DFT results

When substitutional Ga on the Al site (Ga_Al) in AlZnZr2 (I4/mmm, No. 139) (1 of 8 replaced) is calculated with TM, the density of states within about 0.4 eV of the Fermi energy is 0.734 states/eV per atom. When Pb6Se5S (P-62m, No. 189) is calculated with r²SCAN0, the calculated band-gap energy is 0.4 eV. When neutral antisite Ta on the Pt sublattice (Ta_Pt) (next to 8 Pt and 4 V) in Pt6VTa (P4/mmm, No. 123) (32-atom supercell, referenced to the pure elements) is calculated with LDA (remark: doubtful: it includes the strain energy of another functional's geometry), the formation energy E_f is -0.2 eV. When the (11-20) surface plane of AgAu (P-6m2, No. 187) (7.1 Å thick film) is calculated with PET-MAD-S 1.6 (machine-learned potential), the surface energy γ is 1.1 J/m2.